* Ni3Ge2 (space group R-3m), (10-11) facet, slab thickness = 8.3 Å: DFT-LDA density of states within about 0.2 eV of the Fermi energy 0.654 states/eV per atom
* HfNb6MoN8 (space group Pmm2), Ta_Nb center (site 3 of 6), 1/12 substitution: r²SCAN density of states within about 0.4 eV of the Fermi energy 0.236 states/eV per atom
* Al5P2As2Sb (space group Cm): r²SCAN heat of formation -0.6 eV atom⁻¹
* Cd4HgSe2Te3 (space group R3m), (010) facet, slab thickness = 4.5 Å: PET-OMat-S (machine-learned potential) surface formation energy 0.1 J/m²
* Sn3Ge4 (space group P-1): DFT-LDA density of states within about 0.4 eV of the Fermi energy 0.080 states/eV per atom
* Ta3NbC2N2 (space group P-6m2): EV93 density of states within about 0.4 eV of the Fermi energy 0.512 states/eV per atom
* Ag2Cr2TiSe6 (space group P-31m), (10-10) facet, slab thickness = 16.3 Å: r²SCAN (remark: doubtful: the gap is so narrow that the bands may be crossed or inverted) calculated E_gap 0.1 eV
* InGa5Se5S (space group Cm), sheet, 1 layer: HSE06+D3 (remark: doubtful) ionization energy 6.3 eV
* BaCuMnSe3 (space group Cmcm), (110) facet, slab thickness = 11.4 Å: optB88-vdW vacuum work function 4.3 eV
* Ca2PdAu (space group P21/m): r²SCAN+SOC calculated E_gap 0.0 eV
* BaCuPS4 (space group I-4), (100) facet, slab thickness = 16.9 Å: AM05 calculated E_gap 2.3 eV
* YCoAl5 (space group P4/mmm), Cd substituting for Al (12-fold site), 1 in 20: WC (remark: doubtful: the k-mesh, or the interpolation on it, may be too coarse) density of states within about 0.4 eV of the Fermi energy 0.302 states/eV per atom
* YHf2Rh3 (space group P4/mmm), (110) facet, slab thickness = 9.1 Å: r²SCAN density of states within about 0.2 eV of the Fermi energy 0.575 states/eV per atom
* Pd3Ni (space group P4/mmm), neutral V_Pd center (next to 4 Ni and 8 Pd), 32-atom cell, Pd-rich growth conditions: GGA-PBEsol formation energy 1.7 eV
* PbSn5Se6 (space group C2/m), (010) facet, slab thickness = 19.0 Å: HSE calculated Eg^dir 0.162 eV
* Ti2Mo8Ge3Si3 (space group P1), neutral Ti_Ge center (next to 2 Ge and 8 Mo), 32-atom host supercell: r²SCAN density of states within about 0.4 eV of the Fermi energy 0.578 states/eV per atom